Rh3CuIn2 (P4/mmm, No. 123) | DFT-r2SCAN | real part of the dielectric constant at a wavelength of 633 nm: -1.5 | ε2 at 633 nm: 21
Ba2MgAu3Ge4 (P-4m2, No. 115) | DFT-r2SCAN | real part of the dielectric constant at a wavelength of 633 nm: -0.54 | ε2 at 633 nm: 10
LaNi4Pd (Cmmm, No. 65) | DFT-r2SCAN | real part of the dielectric constant at a wavelength of 633 nm: -4.1 | ε2 at 633 nm: 23
Sc3PSe2 (Immm, No. 71) | DFT-r2SCAN | real part of the dielectric constant at a wavelength of 633 nm: 1.6 | ε2 at 633 nm: 3.6
Y2CSb (P63/mmc) | DFT-r2SCAN | real part of the dielectric constant at a wavelength of 633 nm: 2.0 | ε2 at 633 nm: 12
FeNiAl2 (P4/mmm) | DFT-r2SCAN | real part of the dielectric constant at a wavelength of 633 nm: -1.1 | ε2 at 633 nm: 19
Mg2AgSn (P4/mmm) | DFT-r2SCAN | real part of the dielectric constant at a wavelength of 633 nm: -20 | ε2 at 633 nm: 17
Ba3Pd3Al (Cmcm, No. 63) | DFT-r2SCAN | real part of the dielectric constant at a wavelength of 633 nm: -2.3 | ε2 at 633 nm: 11
Sc5SnS4 (I4/m, No. 87) | DFT-r2SCAN | real part of the dielectric constant at a wavelength of 633 nm: 4.2 | ε2 at 633 nm: 9.7
Ca3Cu7Al2 (R-3m) | DFT-r2SCAN | real part of the dielectric constant at a wavelength of 633 nm: -10 | ε2 at 633 nm: 10
Y2AgAu3 (P4mm) | DFT-r2SCAN | real part of the dielectric constant at a wavelength of 633 nm: -3.3 | ε2 at 633 nm: 22
SrPdIn2Sn (I4mm, No. 107) | DFT-r2SCAN | real part of the dielectric constant at a wavelength of 633 nm: -0.19 | ε2 at 633 nm: 30